| formula | symmetry | system | functional | remark | result |
|---|---|---|---|---|---|
| La2GaAl2Ge | Amm2, No. 38 | - | MACE-MPA-0 (machine-learned potential) | - | average volume per atom 24.1 Å3/atom |
| CaVZnF6 | P312, No. 149 | +3.6% (0001) biaxial strain | AM05 | - | maximum local spin moment 2.697 Bohr magnetons; strain energy per atom 9.653 meV per atom; average of the two in-plane principal stresses (tension taken as positive) 3.209 GPa |
| Ta2VN3 | Ima2, No. 46 | - | DFT (r2SCAN) | doubtful: two programs disagree under PBEsol | crystallographic density D_x 11.80 g/cm3 |
| Nb2VMo | F-43m, No. 216 | - | SCAN | - | calculated E_gap 0.00 eV |